Calculated properties

Formula; Symmetry; Case; Functional; Remark; Result
InSbSe4; P-1; -; MACE-MPA-0 (machine-learned potential); doubtful: it includes the strain energy of another functional's geometry; formation energy per atom -0.25 eV per atom
VCo; Pm-3m; +1.5% uniaxial strain along [111]; PBEsol+DMFT; -; "highest long-lived on-site d-electron moment in the paramagnetic (PM) phase 0.762 μ_B; maximum short-time (τ = 0) d-shell moment 1.964 μ_B; effective mass enhancement 2.098"
NbAu; P4/mmm; +2% biaxial strain in the (001) plane, other dimensions held; DFT-r2SCAN; -; "N(E) within ~0.2 eV of E_F 0.732 states/eV per atom; Fermi velocity averaged over the Fermi surface 5.635 10⁵ m/s; elastic strain energy 16.60 meV/atom; average in-plane normal stress (+ tensile, − compressive) 7.394 GPa"
Ba2MgMnO6; Fm-3m; -; DFT-PBEsol; -; volume per atom 12.1 Å³/atom
ordered Y2Se0.5Te2.5; C2/m; -1.2% biaxial strain in the (010) plane; DFT-r2SCAN; -; "N(E) within ~0.2 eV of E_F 0.081 states/eV per atom; elastic strain energy 2.340 meV/atom; average in-plane normal stress (+ tensile, − compressive) -0.907 GPa"
AgAu4Sn; F-43m; -; DFT-PBEsol; -; formation energy per atom 0.04 eV per atom
Zr4Ti4ZnAg3; I4mm; -; DFT-HSE06; -; calculated bandgap energy 0.00 eV
Sr2CaBr6; C2/m; +1.5% uniaxial strain along [001], other dimensions held; rev-vdW-DF2; -; calculated E_g^dir 4.113 eV
Ag5PO4Se; P4/nmm; -; mBEEF; -; calculated E_g^dir 1.079 eV
half-Heusler YNiSb; -; +1.6% biaxial strain in the (001) plane, other dimensions held; DFT-PBEsol; doubtful; average in-plane normal stress (+ tensile, − compressive) 3.779 GPa
PbCdF4; P4/mmm; -; DFT-HSE06; -; "calculated E_g^dir 5.179 eV; harmonic average of the effective mass of holes over crystal directions 2.266 m₀"
CdSb4Te7; P-3m1; -; r²SCAN+rVV10; -; calculated bandgap energy 0.28 eV
WCu2Al8; C2/m; on the lattice of WMo2Al8; optPBE-vdW; -; N(E) within ~0.4 eV of E_F 0.411 states/eV per atom
Cs2AgCoCl6; P-3m1; -; DFT (LDA); -; volume per atom 25.0 Å³/atom
V7Ru; I4/mmm; -3% uniaxial strain along [001]; DFT-PBEsol; -; "N(E) within ~0.2 eV of E_F 1.004 states/eV per atom; elastic strain energy 8.552 meV/atom; uniaxial stress (+ tensile, − compressive) -7.619 GPa"
Y2ScGaN4; Pmmm; -; EV93; -; calculated bandgap energy 0.69 eV